r2SCAN+rVV10 run on rock-salt PbSe (Fm-3m), interstitial H finished: Bader charge of the H atom (defect charge +1) = -0.08 e, Bader charge of the H atom (defect charge -1) = -0.46 e
r2SCAN run on orthorhombic PbZrO3, interstitial H (H_i) finished: Bader charge of the H atom (defect charge +1) = 0.55 e, Bader charge of the H atom (defect charge -1) = -0.54 e